Calculated properties

HSEsol gives CsNbSe3 in P63mc a volume per atom of 30.0 Å³ per atom.
PBE gives vacancy-ordered double perovskite rubidium hexachlorotitanate(IV) a net magnetic moment μ of 0.00 μ_B/atom.
r2SCAN+rVV10 gives ordered ThSe1.5S0.5 in P2_1/m a formation energy of -2.14 eV atom⁻¹.
r2SCAN linear response, mean field gives K2CuBr2Cl2 in Cmmm a linear-response MFA antiferromagnetic transition temperature T_N of 54 K.
PBE gives Er2AlSi2 in Immm a density ρ of 6.98 g cm⁻³, a formation energy with respect to competing phases of -15 meV atom⁻¹ and a D(E_F) of 0.51 per eV per atom.
PBEsol gives RuOs2O6 in P42/mnm a density ρ of 10.19 g cm⁻³ and a D(E_F) of 0.46 per eV per atom.
DD-RSH-CAM with spin-orbit coupling predicts that wurtzite-stannite copper zinc silicon selenide has a theoretical band gap of 2.29 eV. As measured, Cu2ZnSiSe4 (Pmn21) has a band gap of 2.2 eV (orthorhombic, wurtzite-derived).
r²SCAN predicts that Ta2OsB2 in P4/mbm has a net magnetic moment μ of 0.00 μ_B/atom.
r2SCAN+U gives MnPd2F6 in Cmmm a volume per atom of 13.7 Å³ per atom.
r2SCAN+rVV10 predicts that CuGa2Se3Cl in Cm has a volume per atom of 23.6 Å³ per atom.
r²SCAN predicts that DyRhIn5 in P4/mmm has a density ρ of 8.75 g cm⁻³, a formation energy with respect to competing phases of -24 meV atom⁻¹ and a D(E_F) of 0.33 per eV per atom.
r²SCAN predicts that Gd2Fe6Be11 in R-3m has a compression modulus of 110 GPa.
HSEsol predicts that silver bismuth diselenide in P-3m1 has a theoretical direct gap E_g^dir of 1.31 eV and a density ρ of 8.12 g cm⁻³. When AgBiSe2 (room-temperature phase, hexagonal, P-3m1) is measured, the density is 7.94 g/cm³ (298 K, X-ray).
r2SCAN+rVV10 predicts that Eu3BrCl5 in P3m1 has a net magnetic moment μ of 2.33 μ_B/atom.
r²SCAN gives Ta4GeAs3 in P-6m2 a net magnetic moment μ of 0.00 μ_B/atom.
r2SCAN+U+rVV10 predicts that Ni2MnCl6 in Pnnm has a volume per atom of 19.9 Å³ per atom.
r²SCAN predicts that Cs2AgAuF8 in Fmmm has a net magnetic moment μ of 0.00 μ_B/atom.
r2SCAN+rVV10 predicts that PrPd8B in Cmmm has a volume per atom of 15.6 Å³ per atom.
r2SCAN+rVV10 gives Ra2AgSb in Fm-3m a net magnetic moment μ of 0.00 μ_B/atom.
PBE predicts that BiI3 in P21 has a net magnetic moment μ of 0.00 μ_B/atom.
HSE06 gives Sr2HfZrO6 in P2_1/c a theoretical direct gap E_g^dir of 5.60 eV.
HSE06 gives ordered Hg0.5Cd0.5S in R3m a theoretical band gap of 1.12 eV.
r²SCAN predicts that cinnabar-type mercury(II) selenide has a formation energy of -0.26 eV atom⁻¹. As measured, HgSe (α, F-43m) has a formation enthalpy of -57 kJ/mol (298.15 K, evaluated from vapour pressure, emf and solubility data).
r²SCAN predicts that GdMgAl4 in F-43m has a highest magnetic moment on any atom of 7.37 Bohr magnetons, a J_s of 0.81 T, an unsigned degree of spin polarisation at E_F of 25 % and an E(lowest non-FM order) − E(FM) of 22 meV per magnetic atom.
r²SCAN gives La3RhPtAu4 in Amm2 a compression modulus of 82 GPa.
r²SCAN gives Mo2Ni3Si in P63/mmc a highest magnetic moment on any atom of 0.42 Bohr magnetons, a J_s of 0.23 T, an unsigned degree of spin polarisation at E_F of 16 % and an E(lowest non-FM order) − E(FM) of 0.0 meV per magnetic atom.
r²SCAN gives Tl3U4O12 in P4/mmm a net magnetic moment μ of 0.00 μ_B/atom.
r2SCAN+U gives Cr3VO6 in R3 (gap: own, wavelength: 589, thickness: 500) a theoretical absorption onset offset E_onset − E_g of 0.05 eV, a theoretical Kane energy at the minimum direct band gap of 0.03 eV, a spread of the absorption onset energy E_onset between polarisations of 0.01 eV, an abs. coeff. (589 nm) of 0.00 per μm, a maximum theoretical power conversion efficiency (PCE) of a solar absorber layer 500 nm thick of 20.4 % and a real refractive index (589 nm) of 2.67.
r2SCAN+U gives NiMnF6 in R-3 (element: Li) a theoretical E_g after Li filling of 1.69 eV.
HSE06 predicts that inverse spinel cobalt ferrite in Imma has a formation energy of -1.72 eV atom⁻¹. Measurements on CoFe2O4 (Fd-3m) find a formation enthalpy of -1087.8 kJ/mol, or -1.6106 eV/atom.
a fit to the RPA's screening (on r2SCAN's bands) predicts that Rb2SbBrCl4 in P1 has an inverse screening length μ of 1.22 Å⁻¹.
r2SCAN+U predicts that RbCr2Cl6 in I-4 has a volume per atom of 24.8 Å³ per atom.